| compound | symmetry | theory | average electron effective mass [m0] |
|---|---|---|---|
| ZrSe2S | P2_1/m, monoclinic | r2SCAN+rVV10 | 0.33 |